Crystal	Space group	System	Functional	Density of states within about 0.2 eV of the Fermi level [states/eV per atom]
trigonal Hf$_3$C$_2$	P$\bar{3}$m1	same cell size and shape as Sc$_3$C$_2$	r2SCAN	0.661